Computed values

crystal & theory & shortest interfacial contact distance [Å] & interfacial dipole [eV] \\
\hline
orthorhombic CrB(021)/rhombohedral ZnTiO3(01-15) interface & r2SCAN+rVV10 & 1.93 & 0.00 \\
P42/mnm V8N(100) on R-3 Zn2SiO4(11-20) & r2SCAN+rVV10 & 1.93 & -0.88 \\
Fm-3m Ir(100) on C2/c Bi2Ti4O11(100) & r2SCAN+rVV10 & 2.05 & 1.25 \\
NaCl-type GdSb(100)/trigonal Ge2Sb2Te5(0001) interface & r2SCAN+rVV10 & 3.32 & -0.12 \\
face-centered cubic Au(111)/triclinic Te3SeO8(001) interface & r2SCAN+rVV10 & 2.74 & 0.74 \\
cubic CoSi(110)/chalcopyrite CuAlTe2(110) interface & r2SCAN+rVV10 & 2.37 & 0.34 \\
cubic Laves phase MgCu2(100)/orthorhombic InGaN2(010) [wurtzite (10-10)] interface & r2SCAN+rVV10 & 1.97 & -0.21 \\
hexagonal Ti2AlC(0001)/tetragonal CdZnTe2(100) [zincblende (110)] interface & r2SCAN+rVV10 & 2.68 & 0.65 \\
C2/m CuAl(001) on Pnnm FeAs2(101) & r2SCAN+rVV10 & 2.32 & -0.45 \\
cubic ScAl3(100)/orthorhombic Sb2S3(100) interface & r2SCAN+rVV10 & 2.23 & -1.06 \\
hexagonal Ru(0001)/rhombohedral perovskite PrAlO3(0001) interface & r2SCAN+rVV10 & 2.14 & 1.44 \\
cubic ZrRu(110)/cubic ZrOS(110) interface & r2SCAN+rVV10 & 2.32 & 0.16 \\